ordered Mg0.6Zn0.4Se0.4Te0.6 (R3m, No. 160) was studied in PET-OMat-S (machine-learned potential), where its elastic modulus C44 equals 12.98 GPa, its Poisson's ratio (Voigt–Reuss–Hill average) equals 0.326, its longitudinal sound velocity vl (polycrystalline) equals 3.812 km s⁻¹, its vt (polycrystal) equals 1.937 km s⁻¹ and its θD^el equals 208.7 K. Experiment gives unstrained Cu2HgGeS4 (high-temperature orthorhombic, Pmn21) a band gap of 1.6 eV. Within HSE, stannite Cu2HgGeS4 (I-42m) (+1% biaxial strain in the (110) plane) is found to have a calculated energy band gap of 1.16 eV. Within LDA, Bi3AsO4F4 (P1, No. 1) (remark: doubtful) is found to have an average electron effective mass of 0.66 m0. Within vdW-DF3-opt1, Ag2CaPbCl6 (R3) is found to have an enthalpy of formation of -1.39 eV per atom. ordered Na0.5Li0.5CuS (Imm2, No. 44) was studied in TASK, where its average electron effective mass equals 0.26 m0. Within mBEEF, Zr4SiSn (I422) is found to have an electronic DOS in a window of about ±0.2 eV centered on the Fermi energy of 0.462 states/eV per atom. Within GGA-PBEsol, ordered Pd2In0.5Ga0.5Al2 (C2/m, No. 12) (-2% uniaxial strain parallel to [001]) is found to have a softest optical mode frequency at q = 0 (negative if unstable) of 58.17 cm^-1. LiS8 (lithium sulfide) (P-1, No. 2) (at 3 GPa) was studied in LDA, where its average volume per atom equals 17.7 Å3/atom. Mo2Ag2Cu intermetallic (I4mm, No. 107) (at 12 GPa) was studied in PET-OMat-S (machine-learned potential) (remark: without LO-TO splitting), where its maximum zone-center phonon frequency (no LO-TO splitting) equals 246 cm^-1. Within HSE, In3P2As (P-3m1, No. 164) is found to have an electronic DOS in a window of about ±0.2 eV centered on the Fermi energy of 0.371 states/eV per atom. ordered Cs0.5K0.5CdAs (C2/m, No. 12) was studied in GGA-PBEsol, where its average volume per atom equals 31.6 Å3/atom. PdAuIn2 intermetallic (P-3m1, No. 164) (-1.5% isotropic strain within the (0001) plane) was studied in PBEsol+DMFT, where its largest long-lived d-shell local moment in the paramagnetic state equals 0.019 μ_B, its largest instantaneous d-shell moment m_inst equals 0.679 μ_B and its quasiparticle mass enhancement equals 1.006. Mg2Hg4Se5Te (P3m1, No. 156) was studied in SG4, where its calculated energy band gap equals 0.00 eV. Within MS-B86bl, Ag is found to have an electronic DOS in a window of about ±0.4 eV centered on the Fermi energy of 0.263 states/eV per atom. LaAgCuAl3 intermetallic (P-6m2, No. 187) was studied in r²SCAN, where its enthalpy of formation equals -0.44 eV per atom. L12 TiPd3 (+0.75% isotropic strain within the (111) plane) was studied in GGA-PBEsol (remark: without LO-TO splitting), where its maximum zone-center phonon frequency (no LO-TO splitting) equals 218 cm^-1. ordered PbGe0.5Si4.5 (P3m1, No. 156) was studied in PET-MAD-S 1.6 (machine-learned potential), where its elastic modulus C44 equals 31.11 GPa, its Poisson's ratio (Voigt–Reuss–Hill average) equals 0.271, its longitudinal sound velocity vl (polycrystalline) equals 5.205 km s⁻¹, its vt (polycrystal) equals 2.920 km s⁻¹ and its θD^el equals 338.5 K. Within optB88-vdW, CdSiN2 (I-42d, No. 122) (+2.4% biaxial strain in (001), no Poisson relaxation) is found to have a strain energy of 16.22 meV atom⁻¹ and an average in-plane stress (tensile positive) of 8.457 GPa. ordered BeTe0.25Se0.75 (Amm2, No. 38) was studied in GGA-PBEsol, where its enthalpy of formation equals -0.60 eV per atom. Si7C (P-4m2, No. 115) (-1.6% isotropic strain within the (110) plane) was studied in LAK, where its average volume per atom equals 17.2 Å3/atom. Sr3La2O6 (I4/mmm) was studied in HSE, where its calculated min. direct gap equals 3.247 eV. Within LAK, MgCdTe2 (P-4m2) (+2.4% biaxial strain in the (001) plane) is found to have a strain energy of 4.526 meV atom⁻¹ and an average in-plane stress (tensile positive) of 0.882 GPa. Within r²SCAN, Cd3S2Se (R3m, No. 160) is found to have a mass density of 5.015 g/cm^3, an average nearest-neighbor distance ⟨dNN⟩ of 2.562 Å, a cell parameter a of 4.217 Å, a c-axis lattice parameter of 61.96 Å and a Cd-site bond length averaged over the 4 nearest neighbours of 2.583 Å. Y3C2 (yttrium carbide) (R-3m, No. 166) was studied in r²SCAN+rVV10, where its enthalpy of formation equals -0.48 eV per atom.